We ran DFT-PBEsol on CuIrSnZn (I-4m2) and found that its volume is 15 Å³/atom.
When Ag2GaInSeTe3 (P1) (under an applied pressure of 2 GPa) is calculated with DFT (r2SCAN), the volume is 30 Å³/atom.